DFT results

r2SCAN+U run on Ag1 Cu1 F6 Sc1 [C2/c] finished: silver 4d occupation number per atom = 9.9, DOS-weighted average of E − E_VBM over occupied Ag 4d states = -0.71 eV, copper 3d occupation number per atom = 9.1, DOS-weighted average of E − E_VBM over occupied Cu 3d states = -4.21 eV, scandium 3d occupation number per atom = 1.0, DOS-weighted average of E − E_VBM over occupied Sc 3d states = -4.92 eV
r2SCAN+rVV10 run on Ca1 In1 P1 [Pnma] finished: mh* (∥ c) = 0.11 m₀, effective mass of holes in the a direction = 0.33 m₀, hole effective mass along [010] = 1.3 m₀